{"formula": "BaAs", "sg": "P63/mmc", "xc": "SCAN", "density of states within about 0.2 eV of the Fermi level [states/eV per atom]": 0.574, "mean Fermi velocity [10⁵ m/s]": 3.426}
{"formula": "Ag3BiO4", "sg": "P1", "xc": "mBEEF", "density of states within about 0.4 eV of the Fermi level [states/eV per atom]": 0.457}
{"formula": "Hf3Ru4Zn", "sg": "R-3m", "xc": "OFR2", "computed band gap [eV]": 0.00}
{"formula": "Re7Fe", "sg": "Fm-3m", "case": "on the lattice of Mn7Fe", "xc": "MS-PBEl", "density of states within about 0.2 eV of the Fermi level [states/eV per atom]": 0.576, "largest spin moment on one atom [μB]": 0.000}
{"formula": "Ba4PbSeI2", "sg": "P2/m", "case": "under biaxial strain of -4.5% in the (001) plane, other dimensions fixed", "xc": "PET-OMat-S+D3(BJ) (machine-learned potential)", "energy relative to the unstrained cell [meV/atom]": 27.68, "mean in-plane stress, positive in tension [GPa]": -2.550}
{"formula": "Ge3SeTe2", "sg": "I4/mmm", "xc": "GGA-PBEsol", "elastic constant C44 [GPa]": 27.72, "median energy of the optical transitions [eV]": 1.156, "Poisson's ratio (Hill average)": 0.195, "longitudinal speed of sound in a polycrystal [km/s]": 4.357, "transverse speed of sound in a polycrystal [km/s]": 2.682, "elastic Debye temperature [K]": 303.9}
{"formula": "Mg4SSe3", "sg": "Amm2", "case": "(001)-plane biaxial strain: +1.2%", "xc": "vdW-DF-cx", "computed smallest direct gap [eV]": 2.755}
{"formula": "Ti2FePdSb2", "sg": "I-42d", "case": "under an applied pressure of 5 GPa", "xc": "HSE06", "lattice constant a [Å]": 5.945, "lattice constant c [Å]": 11.73, "density [g/cm³]": 8.033, "mean distance to the nearest neighbour [Å]": 2.525, "shortest distance from Sb to its first shell of neighbours [Å]": 2.519, "longest distance from Sb to its first shell of neighbours [Å]": 3.160}